First-principles data

aqueous half-reaction [Cu(C<sub>6</sub>H<sub>8</sub>N<sub>3</sub>O<sub>2</sub>)(H<sub>2</sub>O)<sub>4</sub>]⁺ + e⁻ → [Cu(C<sub>6</sub>H<sub>8</sub>N<sub>3</sub>O<sub>2</sub>)(H<sub>2</sub>O)] + 3 H<sub>2</sub>O, ligand, in any protonation state: L-histidinate / PBE0-D3(BJ)/SMD//B3LYP-D4 with 12 explicit outer waters (remark: the method's mean absolute error on like measurements is 0.19 V) / standard reduction potential vs SHE: 0.02 V
TiSi (space group Pnma), vacancy-mediated migration of iridium, Ti-site substitution plus Ti vacancy, b < c < a cell convention / optB86b-vdW on r2SCAN geometries (remark: the same calculation in r2SCAN missed its lab check) / activation energy of diffusion at a fixed vacancy concentration: 2.67 eV
α-GaN, complex formed by a nitrogen vacancy and magnesium substituting for gallium (V<sub>N</sub>–Mg<sub>Ga</sub>), net spin moment: 0 μB for charge +2, 1 μB for charge +1 / DD-r2SCAN + one-dimensional multiphonon theory with HSE06 coupling (remark: one charge is never the lowest (negative U); other routes probably dominate; such values missed their lab check badly, and real capture can be far faster) / direct multiphonon capture cross-section at 300 K (electron capture at charge +2): 2.8e-20 cm²
fluorinated monoclinic ZrO2(-111), with 18.0 F per nm², reaction Zr(tfac)* + F* + Htfac(g) → Zr(tfac)2* + HF(g) (tfac = trifluoroacetylacetonate) at a top Zr atom (originally bonded to 6 F; already out on the surface, 6.4 Å from its lattice site), in a rebuilt form of the surface, 1.33 nm² cell / r2SCAN+rVV10 (remark: not checked against measurements; crowded by its periodic images; the surface has many rebuilt forms, and lower ones may exist; the surface is metastable, as it has a lower form) / reaction energy of the ligand's uptake: -0.57 eV
clean Si(100)-p(2×2) with buckled dimers, one impact of a neutral 50 eV Kr atom, normally incident on a substrate at 0 K, aimed 0.1 Å off the outermost silicon atom, along a line 0.10 Å from top-layer silicon and 1.82 Å from silicon 1.4 Å beneath the top / r2SCAN+rVV10 on r2SCAN geometries (remark: not checked against measurements; the slab is thin for this impact; not converged with the k-mesh; one trajectory, not a mean) / lasting energy change (of the relaxed slab holding the Kr and whatever left it, at rest, over the untouched slab and the free projectile): 12.49 eV
amorphous In-Zn-O with In:Zn = 1:2, O atom (bonded to 1 In and 3 Zn; 3.72 Å from the defect) at an O vacancy (charge +2; the missing O was bonded to 1 In and 3 Zn; nearest metals Zn at 2.1 Å, Zn at 2.3 Å, In at 2.6 Å, Zn at 2.9 Å and Zn at 2.9 Å) / LAK on r2SCAN geometries (remark: such values missed their lab check; a learned potential made the glass; the sign means little, as η is near 1) / quadrupole coupling C_Q of ¹⁷O: 2.10 MHz
reactant complex of the gas-phase ligand exchange Co(tmeda)Cl2 + SiH3N(CH3)2 → Co(N(CH3)2)(tmeda)Cl + SiH3Cl, quartet; tmeda: tetramethylethylenediamine / PBE0-D3(BJ)//ωB97X-D3(BJ) (remark: not checked against measurements) / enthalpy at 298 K relative to the separated reactants: -28.1 kJ/mol
Mn2 cluster on Cu(100), most favorable adsorption geometry found, cluster unreacted with the surface / RPBE (remark: the same calculation in r2SCAN+rVV10 missed its lab check) / binding energy per atom against isolated adatoms (positive if bound): 0.19 eV / energy to detach one atom as an isolated adatom: 0.37 eV / binding energy per atom against free atoms (positive if bound): 2.34 eV
OH-terminated m-HfO<sub>2</sub>(001) (7.6 bridging OH nm⁻²), surface O atom (bonded to H and 2 Hf, and to Zn of the adsorbate; 0.2 Å above the adsorbate-free surface's top heavy atom) beside the adsorbed product of the step O-H* + ZnEt2 → O-ZnEt* + C2H6, coverage 0.95 × 10¹⁴ cm⁻² / r2SCAN on r2SCAN+rVV10 geometries (remark: the product may have lower forms) / Bader charge of O (ground state): -1.33 e / Bader charge of O (with the core hole, counting its charge): -0.83 e
clean rutile GeO<sub>2</sub>(110) slab, ordered monolayer of the alcohol C8H18O (R-OH → RO* + H*, R = octyl, H* on a surface anion) / BEEF-vdW on rev-vdW-DF2 geometries (remark: not checked against measurements; sensitive to the slab's thickness; a small difference, which magnifies errors; at one density or more, protons moved, so the layer isn't quite the equation's product) / reaction energy per added molecule (on going from 2.80 to 3.74 per nm², negative if favourable): -1.5 eV / reaction energy per added molecule (on going from 3.74 to 4.20 per nm², negative if favourable): 0.8 eV
amorphous In-Ga-O with In:Ga = 1:5, O atom (of a hydroxyl; neighbours Ga at 1.88 Å (which has 4 O), In at 2.14 Å (6 O); H at 0.973 Å; 0.97 Å from the defect) at interstitial H (charge +1; as a hydroxyl; nearest metals Ga at 2.4 Å, Ga at 2.6 Å, In at 2.7 Å, Ga at 2.9 Å and Ga at 3.6 Å), spectrum broadened by 1 eV, photon energies calibrated using the experimental ZnO peak / LAK with a full core hole on r2SCAN geometries (remark: such values missed their lab check; a learned potential made the glass) / onset of the O K-edge absorption (where the cross-section reaches 0.25 Mb): 534.23 eV / centroid of the O K-edge absorption (over 528 to 548 eV): 539.47 eV / peak energy of the O K-edge absorption (1st of 2 peaks): 536.2 eV / peak energy of the O K-edge absorption (2nd of 2 peaks): 539.5 eV
amorphous In-Zn-O with In:Zn = 2:1, O atom (bonded to 2 In and 1 Zn; 3.42 Å from the defect) at interstitial H (charge -1; as a hydroxyl; nearest metals Zn at 2.2 Å, In at 2.3 Å, In at 2.4 Å, In at 2.6 Å and Zn at 2.7 Å) / HSE06 on r2SCAN geometries (remark: such values missed their lab check; a learned potential made the glass; it may ionize in a larger cell; metals trap two of the electrons, and in HSE06 such forms are almost never as stable as charge +1; includes a lasting rearrangement of the glass) / quadrupole coupling C_Q of ¹⁷O: 4.52 MHz